Simulation summary

GGA-PBE predicts that monoclinic GeHf5N8 [#6] (remark: doubtful) has an effective mass of electrons of 0.45 mₑ.

GGA-PBEsol gives rhombohedral ordered Ga0.4Al0.6P0.4As0.6 [#160] (+2% strain applied along the [1-100] axis) (remark: doubtful) an effective mass of electrons of 0.13 mₑ.